Task: estimate the r2SCAN+rVV10 result for Mg in an interstitial position in tetragonal tin(II) oxide (remark: a lower state may be missing).
Answer: no. of unpaired e⁻ (charge +2) 0.0, no. of unpaired e⁻ (charge +1) 1 and local magnetic moment on the Mg atom in charge state +1, within its PAW sphere 0.01 μB